formula & space group & case & functional & remark & result \\
\hline
α-cristobalite SiO2(101) with 4.9 single silanols per nm² & - & band of the Si-O stretch of OH bonded to Si (mixed with the motion of the slab's own bonds; the lower in wavenumber of 2 such; one mode per cell) at the reacting site after the step O-H* + HfCl4 → O-HfCl3* + HCl, 1.6 nm² cell & r2SCAN+rVV10 & not checked against measurements; the product may have lower forms & infrared intensity (per cell, field normal to the surface) 39 km/mol \\
amorphous Al3O3N network & - & reaction Al-O + NH3 → Al-NH2 + H-O of one molecule with one Al-O bond, for a single 1.98 Å bond selected for its low transition-state energy, attacked Al coordinated by 4 O and 1 N, leaving O by 3 Al at 89° and 138° to that bond & PBE0-D3(BJ) on r2SCAN+rVV10 geometries & a learned potential made the glass; the attacked bond doesn't fully break & computed gap of the cell at Γ (in the product) 5.64 eV \\
cubic Y2O3 & Ia-3 & Sn on Y's site, charge -2, spin 1/2, on the Y site with 6 O at a mean 2.28 Å, about C3 symmetry, nucleus: O with 3 Y at 2.18 to 2.29 Å and 1 Sn at 2.39 Å, 2.39 Å from the atom with the most spin, mean of 3 alike & r2SCAN on HSE06 geometries & this charge is never the stable one; in a test radical the isotropic part was over 25% off the all-electron value & isotropic ¹⁷O hyperfine coupling a -1.67 MHz; axial ¹⁷O hyperfine coupling b (A∥ = a + 2b) -3.72 MHz \\
intermediate minimum on the reaction profile for Al–As scission by OH⁻ in the water-solvated AlAs model cluster Al(OH)2(H2O)-AsH2 & - & 3 further explicit waters, etchant at 1 mol/L, hydrolysis; at this point: with the bond broken and no new group other than water on the metal & ωB97M-V/SMD//B3LYP-D4 & - & Al-As Wiberg bond order (bond to the leaving group) 0.03; intrinsic atomic orbital charge on the central Al 1.54 e; intrinsic atomic orbital charge on the leaving As -0.65 e \\